Calculated properties

VTiNbS6 [Cm], -1.5% uniaxial strain along [010]
functional: r²SCAN+D3(BJ)
magnetic moment: 0.22 μB/atom

CoNi5 [P2/m]
functional: SOGGA11
magnetic moment: 0.81 μB/atom